DFT results

RPBE ΔSCF on r2SCAN+rVV10 geometries predicts that a Br atom (bonded to 3 Cu of the surface; one of 2 alike) of reacted SnBr4 (split into Br2Sn (on Cu) and 2 × Br (on Cu)) on clean Cu(111) (coverage 1.14 × 10¹⁴ cm⁻²) (remark: its lab check passed, but had no case like this; other products may be lower) has a Br 3d5/2 binding energy (referenced to the Fermi level, calibrated to one measured line) of 68.80 eV. HSE06 ΔSCF on r2SCAN+rVV10 geometries gives a Br atom (in Br3Ti; bonded to Ti, and to Si of the surface; one of 2 alike) of reacted TiBr4 (split into Br3Ti (on Si) and Br (on Si)) on clean Si(100)-p(2×2) surface with asymmetric dimers (coverage 0.85 × 10¹⁴ cm⁻²) (remark: its lab check passed, but had no case like this; other products may be lower) a Br 3d5/2 core ionization energy (relative to the vacuum level of the surface with no adsorbate, calibrated using one experimental peak) of 74.95 eV. PBEsol ΔSCF on r2SCAN+rVV10 geometries predicts that a Br atom (bonded to 3 Ru of the surface; one of 2 alike) of reacted SiBr4 (split into Br2Si (on O and Ru) and 2 × Br (on Ru)) on (2×2)-O/Ru(0001) (0.25 ML, hcp hollow) (coverage 0.99 × 10¹⁴ cm⁻²) (remark: its lab check passed, but had no case like this; other products may be lower) has a Br 3d5/2 binding energy (referenced to the Fermi level, calibrated to one measured line) of 69.07 eV. HSE06 ΔSCF on r2SCAN+rVV10 geometries predicts that a Br atom (in Br3Si; bonded to Si; one of 3 alike) of reacted SiBr4 (split into Br3HOSi (with OH from the slab, with no bond to the surface) and Br (on Al)) on amorphous Al2O3 with 7.2 OH per nm² (coverage 0.90 per nm²) (remark: its lab check passed, but had no case like this; one small patch, and a learned potential made the glass; the surface is metastable, as it has a lower form; other products may be lower) has a Br 3d5/2 core ionization energy (relative to the vacuum level of the surface with no adsorbate, calibrated using one experimental peak) of 75.26 eV. r2SCAN ΔSCF on r2SCAN+rVV10 geometries predicts that a Br atom (bonded to Hf; one of 4 alike) of intact adsorbed HfBr4 on dried a-SiO$_{2}$ with strained, exposed Si atoms and 1.4 free OH groups per nm² (coverage 0.69 × 10¹⁴ cm⁻²) (remark: its lab check passed, but had no case like this; one small patch, and a learned potential made the glass; the surface is metastable, as it has a lower form; at best metastable, as a reacted form is lower) has a Br 3d5/2 core ionization energy (relative to the vacuum level of the surface with no adsorbate, calibrated using one experimental peak) of 75.12 eV.